Computed values

AuCl(PH₃) → Au(PH₃) + Cl (gas phase) / r2SCAN-D4//ωB97X-D3(BJ) (remark: not checked against measurements) / 0 K bond dissociation energy 4.47 eV
gaseous AsF5, name: arsenic pentafluoride / binary-encounter-Bethe (BEB) theory on Hartree-Fock orbitals with an ωB97M-V threshold (remark: not checked against measurements; its ionization threshold is unsure) / electron-impact TICS at 500 eV 4.52 Å² / electron-impact TICS at 1000 eV 2.91 Å²
a-InGaZnO₄ (low density, 4.75 g/cc), Ga atom (neighbours O at 1.85, 1.85 and 1.88 Å; H at 1.64 Å; nearest metal Ga at 3.03 Å; 1.64 Å from the defect) at an O vacancy holding two H (charge +2; as one H on metal and a hydroxyl; the missing O was bonded to 1 In, 1 Ga and 1 Zn; nearest metals Ga at 1.8 Å, In at 2.1 Å, Zn at 2.6 Å, Ga at 3.1 Å and Zn at 3.8 Å) / LAK ΔSCF on r2SCAN geometries (remark: not checked against measurements; a learned potential made the glass; without the cell's charged background, about 0.2 eV higher per unit of positive charge) / Ga 2p BE shift vs. mean Ga BE of the defect-free film 1.04 eV
amorphous carbon-doped silicon oxide (SiCOH) with a methyl/Si molar ratio of two thirds (represented by Si₂₇C₁₈O₄₅H₅₄), reaction Si-O + HCl → Si-Cl + H-O of one molecule with one Si-O bond, at a typical Si–O–Si linkage of 145°, breaking bond 1.62 Å, target Si bonded to 4 O, leaving O to 2 Si / r2SCAN+rVV10 (remark: not checked against measurements; the glass is a bond-switching model) / ΔE(free molecule + empty glass → pre-reaction complex) -0.40 eV
gas-phase dissociative ionization e⁻ + SiF(NMe2)3 → SiF(NMe2)2 + NMe2⁺ + 2 e⁻ / ωB97M-V//ωB97X-D3(BJ) (remark: not checked against measurements; a ground state's spin is unsure; the ion is taken intact, though it has a lower isomer) / 0 K thermochemical threshold energy 13.25 eV
bare TiN(100), C atom (bonded to 3 H and C) of intact adsorbed EtSH, coverage 0.86 per nm² / r2SCAN+rVV10 / minimum bond distance r_min(C–H) 1.09 Å / maximum C–H bond length 1.10 Å / interatomic distance between bonded C atoms 1.52 Å / vertical distance above the highest heavy atom of the adsorbate-free surface 3.3 Å
gas-phase reaction GaH2(NCO) → GaH + HNCO / ωB97M-V//PBE0-D3(BJ) (remark: not checked against measurements) / ΔH‡ (298 K), one step 249.9 kJ mol⁻¹ / ΔG^‡ for one step at 298 K, 1 bar 247 kJ mol⁻¹ / ΔG^‡ for one step at 500 K, 1 bar 246 kJ mol⁻¹ / ΔG^‡ for one step at 700 K, 1 bar 244 kJ mol⁻¹
w-ZnO, (0001)-oriented film, 0% biaxial strain / LDA (remark: the same calculation in r2SCAN+rVV10 missed its lab check) / high-frequency dielectric constant perpendicular to the c axis 5.05 / high-frequency relative permittivity ε∞ along c 5.11